Simulation summary

* NiAl12 (space group Im-3, cubic): r2SCAN nearest-neighbour bond length d(Ni–Al) 2.68 angstrom
* Ti3VIr (space group Pm-3m): r2SCAN V spin moment magnitude (with SOC) 1.89 μB, net spin magnetic moment including spin–orbit interaction 1.30 μB per formula unit